Calculated properties

Q: What does r2SCAN give for Eu3Pd4Si4 [Immm]?
A: The magnetic moment is 0.00 Bohr magnetons per atom.

Q: What does r2SCAN give for ThCr2Si2-type KNi2Se2 [I4/mmm]?
A: The mass density is 5.18 g cm⁻³, the signed distance to the hull of all other phases (positive above) is 39 meV/atom, the atomization energy per atom is 3.67 eV/atom and the DOS at EF is 0.55 per eV per atom.